Simulation summary

SrAl2Si2O8 (P-3c1); r2SCAN meta-GGA; maximum phonon frequency: 1270 1/cm; average phonon frequency ⟨ω⟩: 493 1/cm; Debye characteristic temperature from the first moment of the phonon spectrum: 945 K; maximum phonon gap: 100 1/cm; vibrational energy at 0 K: 91.6 meV per atom; mass-specific isochoric heat capacity at 298 K: 0.640 J/g·K
potassium lanthanum hexacyanoferrate(II) (KLaFe(CN)6) (No. 163); r2SCAN meta-GGA; maximum phonon frequency: 2163 1/cm; average phonon frequency ⟨ω⟩: 546 1/cm; Debye characteristic temperature from the first moment of the phonon spectrum: 1048 K; maximum phonon gap: 1414 1/cm; vibrational energy at 0 K: 101.6 meV per atom; mass-specific isochoric heat capacity at 298 K: 0.668 J/g·K